Calculated properties

HSE06 hybrid DFT gives an O vacancy near the interface of HfO2/SiO2 on Si(001) (model 2) (2.8 Å into amorphous SiO₂ from interface 3 (second SiO₂/HfO₂ interface), site bonded to 2 Si) (remark: one site in one model; the carrier is trapped on other atoms nearby; its rebonding leaves an atom further out short of a bond; the defect moves or rebonds away from this site; this method missed its lab check) an isotropic part of the 29Si hyperfine tensor at the atom with the largest spin, charge state +1 of -252.1 MHz.
DFT-LDA predicts that wurtzite Zn0.67Mg0.33O with Sr on 16.7% of the cation sites (stress-free, one quasi-random Zn24Mg16Sr8O48 cell, uniform polarization reversal through the layered hexagonal structure) (remark: the same calculation in r2SCAN+rVV10 missed its lab check; real films switch at far lower fields) has an intrinsic coercive field from the maximum slope of the switching path, forward of 11.5 MV/cm and an intrinsic coercive field from the maximum slope of the switching path, backward of 12.8 MV/cm.
TASK on r2SCAN geometries gives CdTe (F-43m) with N replacing 3.12% of the Te atoms (4.5×10²⁰ cm⁻³) (periodic impurity array (q = 0), undoped r2SCAN+rVV10 latt. params., w/o SOC) (remark: not checked against measurements) a penetration of the Fermi level into the valence band of 0.112 eV and a Fermi level position below the conduction band minimum of 1.847 eV.
B2GP-PLYP-D3(BJ)//ωB97X-D3(BJ) predicts that the Cr(CO)₄⁻ + PH₃ channel of dissociative attachment to Cr(CO)₄(PH₃) in the gas phase (remark: not checked against measurements; spin-contaminated) has a reaction threshold energy from thermochemistry at 0 K of -0.06 eV.